Simulation summary

amorphous Ga-Zn oxide (Ga:Zn = 2:1), Ga atom (bonded to 4 O; 3.91 Å from the defect) at an O vacancy holding one H (charge +1; as H on metal; the missing O was bonded to 2 Ga and 1 Zn; nearest metals Ga at 1.9 Å, Zn at 2.0 Å, Ga at 2.5 Å, Ga at 2.5 Å and Zn at 3.5 Å)
functional: HSE06 on r²SCAN geometries
remark: such values missed their lab check; a learned potential made the glass; includes a lasting rearrangement of the glass
NQCC C_Q for Ga-71: -10.0 MHz

amorphous Ga-Zn-O with Ga:Zn = 1:2, Ga atom (bonded to 4 O; 3.21 Å from the defect) at an O vacancy (charge +2; the missing O was bonded to 1 Ga and 2 Zn; nearest metals Zn at 2.0 Å, Ga at 2.0 Å, Zn at 2.2 Å, Ga at 3.2 Å and Zn at 3.2 Å)
functional: r2SCAN
remark: such values missed their lab check; a learned potential made the glass; includes a lasting rearrangement of the glass
NQCC C_Q for Ga-71: 16.2 MHz
quadrupolar asymmetry parameter ηQ: 0.34